DFT results

DFT (r2SCAN) run on trigonal barium silicide [P-3m1] finished: density of states within about 0.2 eV of the Fermi level = 0.284 states/eV per atom, mean Fermi velocity = 5.647 10⁵ m/s
DFT (r2SCAN) run on GaAlP2 [P-4m2], at 4.5 GPa finished: lattice constant a = 3.806 Å, lattice constant c = 5.374 Å, density = 3.384 g/cm³, mean distance to the nearest neighbour = 2.329 Å, shortest distance from Ga to its first shell of neighbours = 2.330 Å, longest distance from Ga to its first shell of neighbours = 2.330 Å
PBEsol+D3 run on LiSr2NTe [P4/mmm] finished: bulk modulus = 54 GPa
DFT (PBEsol) run on RbGaTe2 [I4/mcm] finished: hole mass (harmonic mean over directions) = 0.633 m_e, shear modulus (Hill average) = 11.25 GPa, Young's modulus (Hill average) = 28.27 GPa, elastic constant C11 = 32.44 GPa, elastic constant C12 = 12.07 GPa
DFT (PBEsol) run on Fe2CuAl3 [P4/mmm] finished: lattice constant a = 2.899 Å, lattice constant c = 8.473 Å, density = 5.973 g/cm³, mean distance to the nearest neighbour = 2.454 Å, shortest distance from Al to its first shell of neighbours = 2.417 Å, longest distance from Al to its first shell of neighbours = 3.071 Å
DFT (r2SCAN) run on SnSi6C [P3m1] finished: bulk modulus = 92 GPa
DFT (r2SCAN) run on KVI3 [P6_3/mmc] (remark: not the ground state) finished: largest spin moment on one atom = 2.789 μB
PET-OMAD-S+D3(BJ) (machine-learned potential) run on magnesium gallium selenide (MgGa2Se4) [R-3m] finished: shear modulus (Hill average) = 20.63 GPa, Young's modulus (Hill average) = 53.46 GPa, elastic constant C11 = 84.57 GPa, elastic constant C12 = 39.95 GPa, elastic constant C13 = 19.82 GPa, elastic constant C33 = 70.46 GPa
BEEF-vdW run on 1T-SiTe2 [P-3m1] (remark: without LO-TO splitting) finished: top optical phonon = 298 cm⁻¹
DFT (PBEsol) run on Ta2TiMoP4 [P3m1] finished: elastic constant C33 = 407.5 GPa, elastic constant C44 = 192.5 GPa, Poisson's ratio (Hill average) = 0.241, longitudinal speed of sound in a polycrystal = 6.465 km/s, transverse speed of sound in a polycrystal = 3.776 km/s, elastic Debye temperature = 505.8 K
DFT (r2SCAN) run on MgPt5 [Cmmm], +1.5% uniaxial deformation along [100], cell otherwise fixed finished: mean distance to the nearest neighbour = 2.755 Å, shortest distance from Pt to its first shell of neighbours = 2.733 Å, longest distance from Pt to its first shell of neighbours = 2.906 Å
DFT (r2SCAN) run on ScLiS2 [R3m] finished: calculated band gap = 2.05 eV
DFT (r2SCAN) run on VNb3C2N2 [P4/mmm] finished: calculated band gap = 0.00 eV
evGW@r2SCAN run on NaH3N3C3O3Cl [R3m], -0.75% biaxial strain parallel to (0001) finished: calculated band gap = 9.54 eV
DFT (PBEsol) run on Ca2HgF6 [Immm] (remark: doubtful) finished: hole mass (harmonic mean over directions) = 3.126 m_e
DFT (r2SCAN) run on copper silver sulfide (AgCuS) [P6_3/mmc] (remark: without LO-TO splitting) finished: top optical phonon = 231 cm⁻¹